Calculations on cubic Sr3PBr3 (Pm-3m) with PBEsol (remark: without LO-TO splitting) yield a highest zone-center phonon frequency of 191 cm-1.
Calculations on rhombohedral LiFeTi2O6 (R3) with HSE06 (remark: not the ground state) yield a formation energy of -2.70 eV/atom.
With r2SCAN-L, we obtain for monoclinic GaAlB2N4 (Pm) (biaxially strained by -1.5% in the (010) plane) an energy relative to the unstrained cell of 8.225 meV/atom and a mean in-plane stress, positive in tension of -10.34 GPa.
Calculations on orthorhombic InVO4 (Pnc2) with PBEsol yield a lowest optical phonon at the zone centre (negative if imaginary) of 116.7 cm⁻¹, a mean lattice thermal conductivity at 300 K of 4.897 W/(m K) and a mean lattice thermal conductivity at 300 K with a single isotope of each element of 4.900 W/(m K).